DFT results

r2SCAN+rVV10 predicts that K₂UCl₈ (C2/m) has a nearest neighbours (U–Cl) of 2.45 Å and a nearest neighbours (K–Cl) of 3.05 Å. HSE gives Ce₂MnO₄ (Fd3̄m) a sizes of the largest moments within atomic spheres (Mn) of 4.26 μB and a sizes of the largest moments within atomic spheres (Ce) of 0.92 μB. r²SCAN gives YBi₃O₆ (R3̄) a bulk modulus of 54 GPa. r²SCAN gives Pd₅Ag₅Au₂ (C2/m) an elastic constant (C44) of 59.1 GPa, an elastic constant (C55) of 64.8 GPa, an elastic constant (C66) of 64.3 GPa, an elastic constant (C15) of -1.8 GPa, an elastic constant (C25) of 0.3 GPa and an elastic constant (C35) of -1.5 GPa.